Calculated properties

1. monoclinic ZrO$_2$, Sc$_{Zr}$–Al$_{Zr}$ complex, charge -1, spin 1/2, about C1 symmetry, nucleus: Zr with 7 O at 2.05 to 2.30 Å, 4.76 Å from the atom with the most spin: r2SCAN on HSE06 geometries (remark: this charge is never the stable one; the isotropic part is numerically unsure by about 3 MHz; the isotropic part lacks core polarization; in a test radical the isotropic part was over 25% off the all-electron value) isotropic ⁹¹Zr HFCC -0.14 MHz